Calculated properties

Within RPBE//rev-vdW-DF2, the dissociation of adsorbed SiF2I into adsorbed SiFI and F on the Co/Si-terminated CoSi2(110) surface (remark: not checked against measurements) is found to have a reaction energy (each species adsorbed separately) of 0.57 eV. An O atom (bonded to C; one of 2 alike) of intact adsorbed dicobalt hexacarbonyl tert-butylacetylene on bare Ru(0001) slab (θ = 0.63 nm⁻²) was studied in r2SCAN+rVV10 (remark: partly dissociated, with a bond stretched by over 18%), where its bond length O-C equals 1.14 Å and its height above the adsorbate-free surface's top heavy atom equals 4.7 Å. Within r²SCAN, interstitial H near the interface of Si4O5N2 on Si(001) (0.0 Å into the amorphous Si4O5N2 from interface 1, bonded to 1 Si at charge +1, bonded to 1 Si at charge -1, Fermi level at the VBM of Si, against H2 molecules) (remark: one site in one model; includes a wider rearrangement of the stack; its rebonding leaves an atom further out short of a bond; not checked against measurements) is found to have a formation energy (charge 0) of 0.23 eV. Within r2SCAN ΔSCF on r2SCAN+rVV10 geometries, a Cl atom (bonded to 2 F, and to O of the surface) of intact adsorbed ClF3 on hydroxyl-terminated wurtzite ZnO(0001) with bridging OH at a surface density of 5.6 nm⁻² (θ = 0.92 nm⁻²) (remark: not checked against measurements; the slab has an unscreened polarization field; partly dissociated, with a bond stretched by over 18%; at best metastable, as a reacted form is lower; a bond of the surface opens) is found to have an initial-state part of the Cl 2p3/2 shift (relative to Cl bonded to 3 F in gaseous ClF3) of -3.23 eV. A C atom (in CH3; bonded to 3 H, and to 3 W of the surface) of the adsorbed product of the step AlMe2(OiPr) → AlMe(OiPr)* + Me* on bare W(110) slab (θ = 0.88 nm⁻²) was studied in RPBE ΔSCF on r2SCAN+rVV10 geometries (remark: its lab check passed, but had no case like this; the product may have lower forms), where its core-level C 1s binding energy (from the Fermi level, calibrated to one measured line) equals 284.54 eV. Within detailed balance with unit sticking on optB88-vdW//rev-vdW-DF2, NO adsorbed on Al-terminated Ni2Al3(10-11) (remark: the same calculation in rev-vdW-DF2 missed its lab check on binding energies) is found to have a log10 of the desorption rate constant in s⁻¹ (200 °C) of -28.2, a log10 of the desorption rate constant in s⁻¹ (300 °C) of -20.3 and a log10 of the desorption rate constant in s⁻¹ (400 °C) of -14.7. Within r2SCAN+rVV10, the reaction Si-O + H2S → Si-SH + H-O of one molecule with one Si-O bond in B- and P-doped silica glass with B:P:Si = 3:2:14 (simulated as Si28B6P4O75) (scission of a representative 1.62 Å bond, with 4 O around the attacked silicon and 2 Si subtending 143° at the leaving oxygen) (remark: barely checked against measurements; the glass is a bond-switching model; probably about 0.2 eV too low, to judge by coupled cluster on molecules) is found to have a transition-state energy (relative to the free gas and the empty glass) of 2.10 eV and an activation barrier (from the molecule's lowest state beside the bond) of 1.73 eV. Within PBEsol on HSE06 geometries, Co_Si in Si2N2O in Cmc21 (charge 0, spin 5/2, about C1 symmetry, nucleus: Si with 1 O at 1.60 Å and 3 N at 1.72 to 1.73 Å, 3.21 Å from the atom with the most spin) is found to have a net spin on the atom (in its Voronoi cell) of 0.018 electrons. An O atom (bonded to 1 In and 2 Ga at 1.85 to 2.13 Å) (the highest in coupling of 3 such) in amorphous oxide of In and Ga in the atomic ratio 1:2 (defect-free, melt-quenched sample 8) was studied in r2SCAN with semicore states (remark: such values missed their lab check; a learned potential made the glass), where its quadrupole coupling C_Q of ¹⁷O equals 6.00 MHz. Within HSE, Cl on O's site in amorphous In-Ga-Zn oxide (In:Ga:Zn = 1:1:2) (at an O site originally bonded to Zn at 1.93 Å, Zn at 2.01 Å, In at 2.08 Å, Zn at 2.11 Å) (remark: a learned potential made the glass; not checked against measurements; one site in one model; one of its charges may have a lower form; the ion has left its site, so it's more like an interstitial near a neutral vacancy; includes a lasting rearrangement of the glass) is found to have a transition level below conduction band (+1/-1) of -0.39 eV. Within r2SCAN+rVV10//rev-vdW-DF2, the reaction Rh(CH2CHCH2)(CO)2* → Rh(CH2CHCH2)(CO)* + CO* on Si-terminated MnP-type RhSi(011) (axes b < a < c) precovered with 7.6 CH3 per nm² (surface cell area 1.58 nm²) (remark: the same calculation in rev-vdW-DF2 missed its lab check on clean surfaces' barriers; the layer rearranges into a higher form than its reference, and a lower one may exist; the barrier may be far too high, as the path may not begin at the reactant's lowest pose; the search may have missed a lower arrangement of the layer) is found to have an activation barrier from the adsorbed reactant of 0.89 eV. Within r2SCAN on HSE06 geometries, the Ga_Zr-Si_Zr complex in monoclinic ZrO2 (charge 0, spin 1/2, about C1 symmetry, nucleus: Zr with 7 O at 2.06 to 2.22 Å, 2.22 Å from the atom with the most spin) (remark: a lower, rearranged state exists; the isotropic part lacks core polarization; in a test radical the isotropic part was over 25% off the all-electron value) is found to have an axial ⁹¹Zr hyperfine coupling b (A∥ = a + 2b) of 0.69 MHz. a 3C-SiC crystal (F-43m) with 1.5×10²¹ magnesium atoms per cubic centimeter incorporated on 3.12% of its carbon sites (periodic doping, neutral charge state, lattice vectors held at pristine r2SCAN values, 3m symmetry at the dopant) was studied in r²SCAN (remark: not checked against measurements; another form is close in energy, and other methods may prefer it), where its linear lattice strain per dopant density equals 3.86 Å³ and its calculated change in the band gap from the dopants' lattice strain alone equals 0.011 eV. An In atom (bonded to 5 O; 3.97 Å from the defect) at two interstitial H from a split H2 (charge 0; as one H on metal and a hydroxyl; the metals nearest to either H are Zn at 1.6 Å, Zn at 1.7 Å, In at 2.6 Å, Zn at 2.6 Å and In at 2.6 Å) in amorphous oxide of In and Zn in the atomic ratio 2:1 was studied in r²SCAN (remark: such values missed their lab check, which had only other elements; a learned potential made the glass), where its quadrupole coupling C_Q of ¹¹⁵In equals -66 MHz and its field-gradient asymmetry η equals 0.36. Si3H8* dissociation to SiH3SiH2SiH2* + H* over Si-precovered, Si-terminated tetragonal WSi2(112) (9.6 adatoms/nm²) (surface cell area 1.24 nm²) was studied in optB88-vdW//rev-vdW-DF2 (remark: not checked against measurements; the surface itself rearranges), where its reaction energy (each species adsorbed separately) equals -0.75 eV. Within r2SCAN on HSE06 geometries, the Te_As-V_Ga complex in cubic GaAs (charge -1, spin 1/2, about Cs symmetry, nucleus: As with 3 Ga at 2.45 Å, with the most spin) (remark: sensitive to the k-mesh) is found to have a net spin on the atom (in its Voronoi cell) of 0.406 electrons. An ordered monolayer of the thiol C6HF5S (R-SH → RS* + ½ H2, R = pentafluorophenyl) on adsorbate-free Ag(111) surface (surface density 3.97 molecules per nm², 2 in each cell) was studied in BEEF-vdW on rev-vdW-DF2 geometries (remark: this kind of calculation missed its lab check; without the metal adatoms that real thiolates bind; such changes were mostly too negative), where its change in work function on coating equals 1.31 eV. Within rev-vdW-DF2, the reaction Co(Me-amd)2* → Co(Me-amd)* + Me-amd* on Co(0001) (Me-amd: N,N'-dimethylacetamidinate) (remark: this method missed its lab check) is found to have an activation barrier from the adsorbed reactant of 1.00 eV and an energy of the transition state relative to the gas-phase reactant of -2.46 eV. An O atom (bonded to 3 Ga; to 2 Ga and 1 Zn without the defect; 2.47 Å from the defect) at interstitial H (charge -1; as a hydroxyl; nearest metals Ga at 2.4 Å, Ga at 2.5 Å, Ga at 2.9 Å, Ga at 3.0 Å and Ga at 3.2 Å) in amorphous oxide of Ga and Zn in the atomic ratio 5:1 was studied in r²SCAN (remark: not checked against measurements; a learned potential made the glass; metals trap two of the electrons; includes a lasting rearrangement of the glass; without the cell's charged background, about 0.2 eV higher per unit of positive charge; with the core hole its sign may differ), where its initial-state O 1s binding-energy shift (relative to its element's mean in the defect-free film) equals 0.06 eV and its initial-state O 1s binding-energy shift (relative to the same atom without the defect) equals 0.06 eV. Within HSE, Si on Hf's site next to Si on Hf's site in monoclinic HfO2 in P21/c (in its lowest form at each charge) (remark: not checked against measurements) is found to have a lowest principal value of the elastic dipole (positive if it expands the crystal) (charge -2, Fermi level at the valence band top) of -11.5 eV, a middle principal value of the elastic dipole (positive if it expands the crystal) (charge -2, Fermi level at the valence band top) of 9.6 eV and a highest principal value of the elastic dipole (positive if it expands the crystal) (charge -2, Fermi level at the valence band top) of 13.5 eV. Ca-substituted polar orthorhombic Hf0.25Zr0.75O2 with Ca on 6.25% of cation sites and 3.12% of the O sites vacant to compensate it (no applied stress, random alloy modelled by one Zr23Hf7Ca2O62 SQS, single-domain, axis convention: 1 the longest axis, 3 parallel to P on the fluorite-referenced branch) was studied in HSE (remark: not checked against measurements), where its piezoelectric constant e33 equals -0.96 C/m², its piezoelectric constant e31 equals -1.26 C/m², its piezoelectric constant e32 equals -1.56 C/m², its piezoelectric constant e15 equals -0.24 C/m² and its piezoelectric constant e24 equals 0.52 C/m². Within rev-vdW-DF2, the reaction CH3CH2OH* → CH3CH2O* + H* on Mo(110) precovered with 4.5 N(CH3)2 per nm² (1.12 nm² cell) (remark: this method missed its lab check on clean surfaces' barriers; the layer rearranges into a higher form than its reference, and a lower one may exist; any barrier to entering the layer is left out) is found to have an energy of the transition state relative to the gas-phase reactant of -0.06 eV. Pb_Nb in B-Nb2O5 in C2/c was studied in r2SCAN with HSE06 band edges (remark: spin-orbit coupling matters here, and is left out; the host's gap is unsure; the carriers probably lie mostly on the host's atoms; this method missed its lab check), where its transition level above valence band (+1/-1) equals 1.23 eV and its transition level below conduction band (+1/-1) equals 2.83 eV. Within r²SCAN, interstitial F in amorphous Ga-Zn-O with an Ga/Zn atomic ratio of 2/1 (charge -1, as a fluoride ion, with F bonded to Zn at 2.01 Å, Ga at 2.07 Å, Zn at 2.20 Å) (remark: a learned potential made the glass) is found to have a highest harmonic wavenumber of the defect's atoms, with the host held of 376 cm-1 and a Bader charge of that F of -0.80 e.